rhombohedral Al4 As4 Se1 Zn1 in R3m by HSE06 hybrid DFT -> elastic stiffness constant C33 143.6 GPa, elastic stiffness constant C44 36.04 GPa, νH 0.262, longitudinal acoustic velocity (polycrystalline average) 5.648 km s⁻¹, S-wave velocity of the polycrystalline material 3.208 km s⁻¹, Debye temperature (elastic) 373.4 K
trigonal Mo2 N1 in P-31m by r2SCAN meta-GGA -> elastic stiffness constant C33 405.0 GPa, elastic stiffness constant C44 169.2 GPa, νH 0.323, longitudinal acoustic velocity (polycrystalline average) 7.179 km s⁻¹, S-wave velocity of the polycrystalline material 3.675 km s⁻¹, Debye temperature (elastic) 532.6 K
tetragonal Ag1 Ba1 Mg1 in P4/nmm by r2SCAN meta-GGA -> elastic stiffness constant C33 20.44 GPa, elastic stiffness constant C44 9.50 GPa, νH 0.393, longitudinal acoustic velocity (polycrystalline average) 2.449 km s⁻¹, S-wave velocity of the polycrystalline material 1.028 km s⁻¹, Debye temperature (elastic) 109.3 K
tetragonal Cs5 Cu1 O2 Te1 in P4/mmm by DFT (PBEsol) -> elastic stiffness constant C33 37.99 GPa, elastic stiffness constant C44 4.56 GPa, νH 0.340, longitudinal acoustic velocity (polycrystalline average) 2.582 km s⁻¹, S-wave velocity of the polycrystalline material 1.272 km s⁻¹, Debye temperature (elastic) 128.2 K